Q: What does GGA-PBEsol give for Co8Mn3AlGa4 (space group Pm-3m)?
A: The mixing enthalpy with respect to Fm-3m Co2MnGa and Fm-3m Co2AlGa is 12.32 meV atom⁻¹, the Poisson's ratio ν_H in the Hill approximation is 0.319, the longitudinal sound velocity v_l (polycrystalline) is 6.125 km/s, the transverse acoustic velocity v_T in polycrystalline form is 3.156 km/s and the Debye temperature from elastic constants is 469.9 K.

Q: What does HSE give for Co4MnAlGa2 (space group P4/mmm, No. 123) (remark: doubtful: it includes the strain energy of another functional's geometry)?
A: The mixing enthalpy with respect to Fm-3m Co2MnGa and Fm-3m Co2AlGa is -19.25 meV atom⁻¹.